According to r²SCAN+rVV10, one hydrogen atom adsorbed on a 1T-phase SnS2 monolayer (remark: this method missed its lab check on barriers; may depend on the cell and k-mesh) has a lowest hopping diffusion barrier of 0.414 eV.

At the DFT (PBEsol) level, a single B atom adsorbed on Mo(211) (remark: the same calculation in r2SCAN+rVV10 missed its lab check on barriers) shows a lowest hopping diffusion barrier of 0.851 eV.

At the rev-vdW-DF2 level, a single Os atom adsorbed on the pristine β-Si3N4(0001) surface (remark: the same calculation in r2SCAN+rVV10 missed its lab check on barriers; the surface is metastable, as it has a lower form) shows a lowest hopping diffusion barrier of 2.916 eV.

According to RPBE, a single Pd adatom on Cu(110) (remark: the same calculation in r2SCAN+rVV10 missed its lab check on barriers) has a lowest hopping diffusion barrier of 0.334 eV, a hopping barrier in the direction with the second-lowest diffusion barrier of 1.334 eV and an activation barrier for atomic exchange between the adatom and the surface layer of 0.360 eV.

According to r²SCAN+rVV10, a single Ni adatom on monolayer 1T-HfSe2 (remark: this method missed its lab check on barriers) has a lowest hopping diffusion barrier of 0.965 eV.

According to DFT (PBEsol), an isolated Cu adatom on Al(111) whose top layer contains Ta at a fraction of 1/4 (remark: not checked against measurements; the adatom is metastable, as it's lower once it enters or rearranges the surface; the added element's arrangement is assumed) has a lowest hopping diffusion barrier of 0.290 eV.

According to HSE06//r²SCAN+rVV10, one carbon atom adsorbed on a 1T-phase HfS2 monolayer (remark: the same calculation in r2SCAN+rVV10 missed its lab check on barriers; the adatom is metastable, as it's lower once it enters or rearranges the surface; it may sink or react before it hops; assumes that the spin changes freely along the path) has a lowest hopping diffusion barrier of 1.951 eV.

According to DFT (PBEsol), an isolated Mg adatom on the bare AlN(10-10) surface (remark: the same calculation in r2SCAN+rVV10 missed its lab check on barriers) has a lowest hopping diffusion barrier of 0.122 eV and a hopping barrier in the direction with the second-lowest diffusion barrier of 0.867 eV.

According to r²SCAN+rVV10, a single Si atom adsorbed on Nb(100) (remark: this method missed its lab check on barriers) has a lowest hopping diffusion barrier of 1.980 eV and an activation barrier for atomic exchange between the adatom and the surface layer of 2.010 eV.

According to rev-vdW-DF2, a single Ir adatom on diamond(111), with one H on each top C atom (remark: the same calculation in r2SCAN+rVV10 missed its lab check on barriers; it has partly or wholly broken a bond of the surface) has a lowest hopping diffusion barrier of 1.132 eV.

At the rev-vdW-DF2 level, an isolated C adatom on the bare InP(110) surface (remark: the same calculation in r2SCAN+rVV10 missed its lab check on barriers; the adatom is only metastable, as it can enter the surface; the adatom is metastable, as it's lower once it enters or rearranges the surface; it may sink or react before it hops) shows a lowest hopping diffusion barrier of 0.853 eV.

According to RPBE, a single Ag adatom on Au(111) under 1.5% of biaxial compression (remark: not checked against measurements) has a lowest hopping diffusion barrier of 0.064 eV.

According to rev-vdW-DF2, a single platinum adatom on the hydrogen-terminated (111) surface of silicon (one hydrogen atom per top-layer atom) (remark: the same calculation in r2SCAN+rVV10 missed its lab check on barriers; it lies within the top layers, so is no ordinary adatom; the saddle lies beneath the surface) has a lowest hopping diffusion barrier of 0.394 eV.

According to DFT (PBEsol), a single Au atom adsorbed on the Ag(111) surface at a biaxial tensile strain of 3% (remark: not checked against measurements) has a lowest hopping diffusion barrier of 0.097 eV.

At the RPBE level, a single Na atom adsorbed on the pristine β-Mo2N(001) surface (remark: the same calculation in r2SCAN+rVV10 missed its lab check on barriers) shows a lowest hopping diffusion barrier of 0.125 eV.

At the DFT (PBEsol) level, a single Ir adatom on 1L-WS2 (remark: the same calculation in r2SCAN+rVV10 missed its lab check on barriers) shows a lowest hopping diffusion barrier of 1.417 eV.

According to DFT (PBEsol), a single W adatom on Rh(111) with a quarter monolayer of O (remark: not checked against measurements; a lower site may have been missed; the adatom is metastable, as it's lower once it enters or rearranges the surface; it may sink or react before it hops; the added element's arrangement is assumed) has a lowest hopping diffusion barrier of 0.240 eV.

According to r²SCAN+rVV10, a single Os atom adsorbed on clean orthorhombic NiSi(010) (Pnma axes, b shortest) (remark: this method missed its lab check on barriers; the thin slab distorts; the surface is metastable, as it has a lower form) has a lowest hopping diffusion barrier of 1.625 eV.

According to DFT (PBEsol), a single Y atom adsorbed on Ru(10-10) (remark: the same calculation in r2SCAN+rVV10 missed its lab check on barriers) has a lowest hopping diffusion barrier of 0.112 eV and a hopping barrier in the direction with the second-lowest diffusion barrier of 1.167 eV.

According to DFT (PBEsol), a single Al atom adsorbed on Ta(100) (remark: the same calculation in r2SCAN+rVV10 missed its lab check on barriers) has a lowest hopping diffusion barrier of 1.352 eV and an activation barrier for atomic exchange between the adatom and the surface layer of 1.772 eV.

According to DFT (PBEsol), a single P atom adsorbed on Pd(111) (remark: the same calculation in r2SCAN+rVV10 missed its lab check on barriers) has a lowest hopping diffusion barrier of 0.292 eV.

According to HSE06//r²SCAN+rVV10, an isolated Au adatom on the bare InAs(110) surface (remark: the same calculation in r2SCAN+rVV10 missed its lab check on barriers; the adatom is metastable, as it's lower once it enters or rearranges the surface; the program warned about an electronic state) has a lowest hopping diffusion barrier of 0.138 eV.

According to DFT (PBEsol), a single Nb adatom on Re(0001) (remark: the same calculation in r2SCAN+rVV10 missed its lab check on barriers) has a lowest hopping diffusion barrier of 0.217 eV.

According to HSE06//r²SCAN+rVV10, a single Al atom on pristine α-Al2O3(0001) (remark: the same calculation in r2SCAN+rVV10 missed its lab check on barriers) has a lowest hopping diffusion barrier of 0.817 eV.